Al3 Ge2 Sc2 in C2/m, #12 / DFT (PBEsol) / V/N: 17.4 A^3/atom
As1 Ni1 P1 Zr2 in P63/mmc, #194 / DFT (r2SCAN) / V/N: 16.7 A^3/atom
ordered Sn0.5Ge0.5Te2 in I-4, #82 / DFT (PBEsol) / V/N: 33.6 A^3/atom
SnSi2N4 in Pm / MACE-MPA-0 (machine-learned potential) / V/N: 12.4 A^3/atom
Ag3 Hg2 In3 Se8 in P-4, #81 / hybrid DFT (HSE06) / V/N: 28.6 A^3/atom
Bi2 Ga1 In6 in C2/m, #12 / DFT (PBEsol) / V/N: 26.4 A^3/atom
As2 Cu1 Fe1 O6 in R3, #146 / DFT (PBEsol) / V/N: 11.6 A^3/atom
ordered Mg2.5Zn0.5Cu2 in P4/mmm, #123 / DFT (r2SCAN) / V/N: 15.5 A^3/atom